- zinc-blende ZnO: DFT (PBEsol) G_H 38.86 GPa, VRH-averaged elastic modulus E 107.1 GPa, C11 171.9 GPa, C12 134.4 GPa, C44 63.00 GPa [measured: ZnO (P63mc): Young's modulus = 120 GPa (303 K); ZnO (zincite, P63mc): shear modulus = 44.2 GPa (polycrystal, 298 K, 99% dense, ultrasonic interferometry)]